Computed values

With the study of a defect (r2SCAN, along one configuration coordinate), we obtain for the point defect Mo_Nb in fergusonite lutetium orthoniobate (C2/c, #15) a defect luminescence FWHM at room temperature of 0.66 eV and a Huang–Rhys parameter S of the defect center of 11.4.
Calculations on the (001) ordered inverse spinel magnesium orthostannate surface (P4₁22, #91) with r2SCAN meta-GGA yield a surface formation energy of 1.4 J m⁻².
With r2SCAN+rVV10, we obtain for InMg₂AgS₄ (Cm, #8) a shear modulus G of 16 GPa and an E-modulus of 45 GPa.
Calculations on InZn₃Ni₆ (P2₁/m, #11) with r2SCAN+rVV10 yield a shear modulus G of 66 GPa and an E-modulus of 177 GPa.
With r2SCAN meta-GGA, we obtain for Cs3Ir2O8 (R-3m) (remark: the magnetic order is undecided) a net magnetization of 0.2 μB/atom.
With QSGW, we obtain for chalcopyrite SnBeAs₂ (I4̄2d, #122) a calculated bandgap energy of 1.7 eV.
With r2SCAN meta-GGA, we obtain for Ru₂La₃B₂N₃ (I4/mmm, #139) a compression modulus of 167 GPa.
With r2SCAN meta-GGA, we obtain for IrCaF₆ (R3̄, #148) a density of 4.81 g/cm³, an E_hull (compound itself excluded from the hull) of -63 meV/atom and an atomization energy per atom of 4.45 eV per atom.